Simulation summary

| formula | space group | system | functional | remark | result |
|---|---|---|---|---|---|
| CoSi | P213 | Si on Co's site | RPBE + dilute-defect thermodynamics with r2SCAN vibrations | not checked against measurements; the vibrations' electronic state is unsure | log10 of the equilibrium concentration per lattice site at 400 °C (stoichiometric crystal) -24.4; log10 of the equilibrium concentration per lattice site at 400 °C (0.2 at.% excess Co) -30.0; log10 of the equilibrium concentration per lattice site at 400 °C (0.2 at.% excess Si) -13.3 |
| Al3 Pt2 | P-3m1 | Al-site vacancy, 1-fold Wyckoff position with site symmetry -3m. | RPBE + dilute-defect thermodynamics with r2SCAN vibrations | the same calculation in r2SCAN missed its lab check on diffusion in compounds | log10 of the equilibrium concentration per lattice site at 400 °C (stoichiometric crystal) -11.4; log10 of the equilibrium concentration per lattice site at 400 °C (0.2 at.% excess Al) -15.1; log10 of the equilibrium concentration per lattice site at 400 °C (0.2 at.% excess Pt) -6.6 |
| trinickel silicide | Pm-3m | Si-site vacancy | RPBE + dilute-defect thermodynamics with r2SCAN vibrations | the same calculation in r2SCAN missed its lab check on diffusion in compounds; uses lower magnetic states in which it wasn't relaxed | log10 of the equilibrium concentration per lattice site at 400 °C (stoichiometric crystal) -14.4; log10 of the equilibrium concentration per lattice site at 400 °C (0.2 at.% excess Ni) -10.9; log10 of the equilibrium concentration per lattice site at 400 °C (0.2 at.% excess Si) -17.8 |
| OsSi | Pm-3m | interstitial Os, Os-Os dumbbell on Os's site, oriented about ⟨01-1⟩ | r2SCAN + dilute-defect thermodynamics with r2SCAN vibrations | not checked against measurements; uses lower magnetic states in which it wasn't relaxed | log10 of the equilibrium concentration per lattice site at 400 °C (stoichiometric crystal) -61.2; log10 of the equilibrium concentration per lattice site at 400 °C (0.2 at.% excess Os) -57.1; log10 of the equilibrium concentration per lattice site at 400 °C (0.2 at.% excess Si) -65.3 |